amorphous InGaZnO4 (cooled at 270 K/ps), O atom (bonded to 2 Ga and 1 Zn at 1.83 to 2.03 Å), defect-free, quenched sample 8
functional: r2SCAN with semicore states
remark: such values missed their lab check; a learned potential made the glass
¹⁷O quadrupole coupling C_Q (eQV_zz/h): 4.25 MHz